Computed values

r2SCAN run on HfVF6 (space group Fm-3m, No. 225) finished: net magnetization = 0.38 μB/atom
r2SCAN run on Ti3Mn2Fe (space group P4/mmm, No. 123) (remark: doubtful) finished: net magnetization = 0.37 μB/atom
DD-r2SCANH run on ZnNi2V2O8 (space group Cmce) finished: net magnetization = 0.31 μB/atom
r2SCAN run on ZrV2NbN4 (space group P4/mmm) (remark: not the ground state) finished: net magnetization = 0.50 μB/atom
mBEEF run on MnGaSn (space group I4mm, No. 107), +1.5% biaxial strain in (001), no Poisson relaxation finished: net magnetization = 0.00 μB/atom
HSE06 run on V3GaO8 (space group Cm, No. 8), -1.2% [010] uniaxial strain finished: net magnetization = 0.17 μB/atom
rev-vdW-DF2 run on FeCu5Pt2 (space group I4/mmm, No. 139) (remark: not the ground state) finished: net magnetization = 0.46 μB/atom
r2SCAN run on TiVRhGa (space group F-43m, No. 216) finished: net magnetization = 0.75 μB/atom
MVS run on OsAlCl6 (space group R-3m, No. 166) (remark: not the ground state) finished: net magnetization = 0.00 μB/atom
mBEEF run on V4GeSn3 (space group P-43m, No. 215) (remark: not the ground state) finished: net magnetization = 1.55 μB/atom
mBEEF run on PdFeOTe (space group P4/nmm, No. 129), P = 3 GPa (remark: doubtful: it relaxed to a cell whose proportions differ from the given one's by over 8%) finished: net magnetization = 1.08 μB/atom
HISS run on L10 manganese aluminum, +1% [100] uniaxial strain finished: net magnetization = 2.05 μB/atom
TASK run on Fr2MnI2Cl4 (space group I4/mmm), -1% biaxial strain in the (001) plane finished: net magnetization = 0.33 μB/atom
rMS-RPBEl run on CoNi2 (space group Fmmm, No. 69) finished: net magnetization = 1.04 μB/atom
PBEsol+SOC run on Fr2CsCuF6 (space group Fm-3m, No. 225) finished: net magnetization = 0.20 μB/atom
PBEsol+SOC run on KSmSe2 (space group R-3m, No. 166), P = 0.5 GPa finished: net magnetization = 1.24 μB/atom